DFT results

Mo₂WNbSi₈ (No. 119) by PET-OMAD-S (machine-learned potential) => softest optical mode frequency at q = 0 (negative if unstable) 149.9 cm⁻¹
Li₆PAs (No. 187) by SCAN => atomic volume 15 Å^3/atom
LiTlOS (No. 129), in the LaLiOS lattice by LDA (remark: doubtful) => DOS near EF (about ±0.2 eV) 0.134 states/eV per atom
B2 nickel monoaluminide (No. 221), +1.5% equibiaxial strain in (001), other strain components zero by MACE-MPA-0 (machine-learned potential) (remark: without LO-TO splitting) => highest Γ-point phonon frequency 255 cm⁻¹